First-principles data

DFT-LDA run on ScAgSn (space group P63mc) (remark: doubtful: it includes the strain energy of another functional's geometry) finished: enthalpy of formation = -0.5 eV per atom
PET-OMAD-S (machine-learned potential) run on Pb₇MgSe₇S (space group Cm) finished: enthalpy of formation = -0.6 eV per atom